[DFT-PBEsol] orthorhombic Ti8Cd2CuAg (Pmm2) (remark: doubtful: the cell and its end members may not have kept one structure): ΔE_mix vs. Pmmn Ti4CdAg and Pmmn Ti4CdCu = 5.623 meV per atom